According to r2SCAN+D3(BJ), triclinic ordered Si0.5Ge0.5S2O6 [P-1, triclinic] has a calculated electronic band gap of 4.6 eV.
At the r²SCAN level, a 2D form of ordered GaTe0.375Se0.125S0.5 shows an alloy formation energy referenced to the corresponding Ga2SeS and Ga2TeS sheets of 3.616 meV atom⁻¹.
At the SevenNet-0 (machine-learned potential) level, the Ta_W defect in tetragonal tungsten hemiboride [I4/mcm, tetragonal] (1 in every 16 substituted) shows a substitutional energy of -0.8 eV.
According to GGA-PBEsol, trigonal CoZnTe2 [P-3m1, trigonal] has a bulk modulus K of 90 GPa.
At the GGA-PBE level, a (0001)-oriented D019 WCo3 surface [P63/mmc, hexagonal] (6.1 Å thick layer) shows a surface energy γ of 2.7 J m⁻².
According to PET-OMat-S (machine-learned potential), the As_Sn defect in diamond cubic elemental tin (1 in every 32 substituted) has a substitutional energy of 0.2 eV.
According to PET-OMAD-S (machine-learned potential), a (100)-oriented orthorhombic Hf2Al3 surface [Fdd2, orthorhombic] (7.1 Å thick layer) has a surface energy γ of 1.8 J m⁻².
Experimentally, Bi2Te3 (R-3m) has an ionisation energy of 5.3 eV (photoemission threshold). At the HSE06+D3(BJ) level, a 2D form of rhombohedral dibismuth tritelluride [R-3m, rhombohedral] (N = 3 layers) shows a valence band maximum below the vacuum level of 5.1 eV.